At the r²SCAN level, FePd14Al (P4/mmm) shows a shortest Fe–Pd bond length of 2.70 angstrom, a shortest Pd–Al bond length of 2.70 angstrom and a shortest Pd–Pd bond length of 2.70 angstrom. According to r²SCAN, RaIn2O4 (P21/m) has a shortest In–O bond length of 2.15 angstrom and a shortest Ra–O bond length of 2.78 angstrom. At the r²SCAN level, Ba2Pd5Ag5 (Pmmm) shows a shortest Pd–Ag bond length of 2.75 angstrom, a shortest Ag–Ag bond length of 2.79 angstrom and a shortest Ba–Ag bond length of 3.22 angstrom. At the r²SCAN level, LaPd5Au2 (I4/mmm) shows a shortest Pd–Au bond length of 2.79 angstrom, a shortest La–Pd bond length of 2.94 angstrom and a shortest Pd–Pd bond length of 2.94 angstrom. According to r²SCAN, LaYB12 (Fm-3m) has a shortest B–B bond length of 1.64 angstrom, a shortest La–B bond length of 3.03 angstrom and a shortest Y–B bond length of 3.03 angstrom. At the r²SCAN level, Ba2SrPt (Pnna) shows a shortest Sr–Pt bond length of 3.04 angstrom and a shortest Ba–Pt bond length of 3.10 angstrom. According to r²SCAN+U, FePaV2O8 (Cm) has a shortest V–O bond length of 1.62 angstrom, a shortest Fe–O bond length of 2.03 angstrom and a shortest Pa–O bond length of 2.10 angstrom. At the r²SCAN level, LiBiPt2O4 (P4/nmm) shows a shortest Li–O bond length of 1.93 angstrom, a shortest Pt–O bond length of 2.03 angstrom and a shortest Bi–O bond length of 2.28 angstrom. According to r²SCAN+rVV10, C6H13NO4 (P2/c) has a shortest C–H bond length of 1.09 angstrom, a shortest H–O bond length of 1.21 angstrom, a shortest C–O bond length of 1.23 angstrom and a shortest C–N bond length of 1.49 angstrom. According to r²SCAN+U+rVV10, Tl2CuBr4 (P4/mmm) has a shortest Cu–Br bond length of 2.43 angstrom and a shortest Tl–Br bond length of 3.38 angstrom. According to r²SCAN, Rh3Zn2Ga (P4/mmm) has a shortest Rh–Ga bond length of 2.57 angstrom and a shortest Rh–Zn bond length of 2.57 angstrom. At the r²SCAN level, CaMg3In2 (C2/m) shows a shortest Mg–In bond length of 2.87 angstrom, a shortest Mg–Mg bond length of 2.88 angstrom and a shortest Ca–In bond length of 3.33 angstrom. At the r²SCAN level, YMg3Ag2 (P6/mmm) shows a shortest Mg–Ag bond length of 2.83 angstrom and a shortest Y–Ag bond length of 3.29 angstrom. At the r²SCAN level, Ag4Zn2Sn (I4/mmm) shows a shortest Zn–Zn bond length of 2.60 angstrom, a shortest Ag–Ag bond length of 2.78 angstrom and a shortest Ag–Sn bond length of 2.97 angstrom. According to r²SCAN, Ca2ZrPt4Ge3 (P-4m2) has a shortest Pt–Ge bond length of 2.45 angstrom, a shortest Zr–Pt bond length of 2.68 angstrom and a shortest Ca–Ge bond length of 3.13 angstrom. At the r²SCAN+rVV10 level, RbSnBr2F (P21/m) shows a shortest Sn–F bond length of 2.05 angstrom, a shortest Rb–F bond length of 2.86 angstrom and a shortest Sn–Br bond length of 2.97 angstrom. At the r²SCAN level, La2PtAg3 (Pmm2) shows a shortest Ag–Ag bond length of 2.70 angstrom, a shortest Pt–Ag bond length of 2.75 angstrom, a shortest La–Pt bond length of 3.06 angstrom and a shortest La–Ag bond length of 3.18 angstrom. At the r²SCAN+rVV10 level, C22H24N2NiO8 (P-1) shows a shortest H–O bond length of 0.98 angstrom, a shortest H–C bond length of 1.08 angstrom, a shortest C–O bond length of 1.26 angstrom, a shortest C–C bond length of 1.34 angstrom, a shortest N–C bond length of 1.34 angstrom and a shortest Ni–O bond length of 2.04 angstrom. At the r²SCAN level, K3Zn2SnF9 (P-3m1) shows a shortest Zn–F bond length of 2.00 angstrom, a shortest Sn–F bond length of 2.33 angstrom and a shortest K–F bond length of 2.78 angstrom. At the r²SCAN level, Rb2KMg2F7 (I4/mmm) shows a shortest Mg–F bond length of 1.99 angstrom, a shortest K–F bond length of 2.81 angstrom and a shortest Rb–F bond length of 2.84 angstrom. According to r²SCAN+rVV10, CuPaSn2S5 (Cmc21) has a shortest Cu–S bond length of 2.29 angstrom, a shortest Sn–S bond length of 2.60 angstrom and a shortest Pa–S bond length of 2.63 angstrom. At the r²SCAN+rVV10 level, KBrCl6 (C2/m) shows a shortest Cl–Cl bond length of 2.04 angstrom, a shortest Br–Cl bond length of 2.40 angstrom and a shortest K–Cl bond length of 3.14 angstrom. According to r²SCAN, KTaF6 (Fm-3m) has a shortest Ta–F bond length of 1.91 angstrom and a shortest K–F bond length of 2.64 angstrom. At the r²SCAN level, TlSr4Al2O9 (I4/mmm) shows a shortest Al–O bond length of 1.84 angstrom, a shortest Tl–O bond length of 2.05 angstrom and a shortest Sr–O bond length of 2.53 angstrom.